A pair of hydrogen and nitrogen interstitials in Ru in P63/mmc, no. 194 (96-site supercell) was studied in PBEsol on rescaled r2SCAN geometries (remark: not checked against measurements), where its binding energy Eb in the most energetically favorable arrangement identified (positive values indicate attraction) equals 0.008 eV.

Within PBEsol on rescaled r2SCAN geometries, the defect pair of ruthenium and off-center fluorine, each replacing one molybdenum atom, in Mo in Im-3m, no. 229 (108-site supercell, 3.75 Å apart, on lattice sites 4.46 Å apart, sharing 2 host neighbours, F beside 5 Mo) (remark: the same calculation in r2SCAN missed its lab check on indium's pairs in Cu and Ag; may include binding to the vacancy beside F) is found to have a pair binding energy (positive when binding is favorable) of 0.059 eV.